First-principles data

We ran r2SCAN+rVV10 on a surface Al atom (bonded to 3 N, and to O of the adsorbate; 0.1 Å above the adsorbate-free surface's top heavy atom; one of 2 alike) beside reacted acetylacetone (enol) (split into C5H7O2 (on Al and N) and H (on N)) on pristine AlN(10-10) (adsorbate coverage of 1.08 per nm²) (remark: other products may be lower) and found that its d_min(Al–N) is 1.88 Å, its length of the longest aluminum–nitrogen bond is 1.90 Å and its aluminum–oxygen bond distance to the adsorbate is 1.75 Å. We ran rev-vdW-DF2 on Al(CH3)* on Pt(111) (slab area 1.29 × 10⁻¹⁴ cm² per cell) and found that its WF at 0.8 per nm² is 5.50 eV, its average Bader charge per adsorbate at a coverage of 0.8 nm⁻² is 1.44 e, its WF at 3.1 per nm² is 4.80 eV, its average Bader charge per adsorbate at a coverage of 3.1 nm⁻² is 1.41 e, its WF at 4.7 per nm² is 4.56 eV and its average Bader charge per adsorbate at a coverage of 4.7 nm⁻² is 1.40 e. We ran r2SCAN+rVV10 on an N atom (bonded to 2 H and C, and to Ru of the surface) of intact adsorbed aniline on pristine RuAl(110) (adsorbate coverage of 1.00 per nm²) and found that its bond distance R(N–H) is 1.01 Å, its bond distance R(N–C) is 1.43 Å, its N–Ru(surf) bond length is 2.25 Å and its height above the topmost non-hydrogen atom of the adsorbate-free surface is 2.2 Å. We ran harmonic transition-state theory on rev-vdW-DF2 on the surface reaction SiCl3CH3* → CH3* + SiCl3* on the Si termination of TiSi(210) indexed with b < c < a (remark: this method missed its lab check on barriers; a lower path, on which other bonds change too, may exist) and found that its 200 °C forward rate constant, log10(k/s⁻¹) is -8.1, its 300 °C forward rate constant, log10(k/s⁻¹) is -4.5, its 400 °C forward rate constant, log10(k/s⁻¹) is -2.0, its log10 of the reverse reaction rate per site in s⁻¹ at unit coverages and 300 °C is -9.2 and its log10 of the reaction probability per incident gas molecule at 300 °C is -15.7. We ran DFT-r2SCAN on F substituting for O in a stack of orthorhombic Hf0.5Zr0.5O2 sandwiched between TiN(111) electrodes (1.4 angstrom from the electrode's outer atomic plane at interface no. 2, bonding partners 2 Hf and 3 Ti, 6.3×10¹³ per square centimetre) (remark: one site in one model; the defect moves or rebonds away from this site; not checked against measurements) and found that its formation energy at the metal gate Fermi level, chemical potentials from F2 and O2 molecules is 0.99 eV. When wurtzite Al0.75Sc0.25N with P on 4.17% of the anion sites (stress-free, one quasi-random Al36Sc12P2N46 cell, single domain) is calculated with DFT-PBEsol (remark: not checked against measurements), the e33 piezoelectric coefficient is 2.14 C/m2, the e31 piezoelectric coefficient is -0.66 C/m2, the e15 piezoelectric coefficient is -0.26 C/m2 and the piezoelectric stress constant e31,f of a clamped thin film is -1.72 C/m2. When [Ni(C5H7O2)(H2O)4]⁺(aq) = [Ni(C5H7O2)(OH)(H2O)3](aq) + H⁺(aq) (ligand, in any protonation state: acetylacetonate) is calculated with ωB97M-V/SMD//B3LYP-D4 with 12 explicit outer waters (remark: this method missed its lab check; the method's mean absolute error on like measurements is 1.6 log units), the pK_a at 25 °C is 7.9 and the standard molar Gibbs energy of reaction at 25 °C is 45.2 kJ mol⁻¹. When a-InGaZnO4 (cooled at 270 K/ps) with interstitial O (at a site where it rests at charge 0 as a peroxide ion, with O bonded to Zn at 1.91 Å, Ga at 2.05 Å, and O bonded to Ga at 1.98 Å, Zn at 1.99 Å) is calculated with DFT-HSE06 (remark: a learned potential made the glass; not checked against measurements, and a related check on crystals missed; the RPA puts such levels lower in energy; one site in one model), the charge-state transition level (-2/0) under the CBM is 1.10 eV.